Computed values

Formula, System, Functional, Remark, Result
bare W(110) slab, "reaction MoOCl4 → MoOCl3* + Cl* at a full inhibitor layer of butanethiol (bound by BuSH → C4H9S* + ½ H2; 6.1 per nm²), 1.48 nm² surface unit cell", r2SCAN+rVV10, "the inhibitors move aside, over an unknown barrier", net Bader charge of the reacting Mo atom at the TS 1.37 e; net Bader charge of the reacting Cl atom at the TS -0.64 e
"β-Si3N4(0001) with 6.0 OH and 6.0 NH per nm², carrying the product of O-H* + Mo(MeCp)(CO)2(NO) → O-Mo(CO)2(NO)* + MeCpH", "reaction Mo(CO)2(NO)* + H2 → Mo(CO)(NO)(H2)* + CO, 1.50 nm² surface unit cell", r2SCAN+rVV10, the precursor's own reaction is doubtful; the saddle may be that of another motion; the slab has a lower form, net Bader charge of the reacting Mo atom at the TS 1.60 e; net Bader charge of the reacting C atom at the TS 1.20 e
"amorphous HfO2 with 6.7 OH per nm², carrying the product of Mo(CO)6 → Mo(CO)5* + CO", "reaction Mo(CO)5* + H2 → Mo(CO)4(H2)* + CO, 1.19 nm² cell", r2SCAN+rVV10, one patch of a glass that a learned potential made, net Bader charge of the reacting Mo atom at the TS 1.47 e; net Bader charge of the reacting C atom at the TS 1.19 e
"amorphous Ta2O5 with 4.7 OH per nm², carrying the product of O-H* + Mo(NMe2)4 → O-Mo(NMe2)3* + HNMe2 (with further changes of bonds)", "reaction Mo(NMe2)2(NMe2·H)* + H2 → MoH(NMe2)(NMe2·H)* + HNMe2, 1.27 nm² surface unit cell", r2SCAN+rVV10, one patch of a glass that a learned potential made; the precursor's own reaction is doubtful; the slab has a lower form, net Bader charge of the reacting Mo atom at the TS 2.10 e; net Bader charge of the reacting N atom at the TS -1.15 e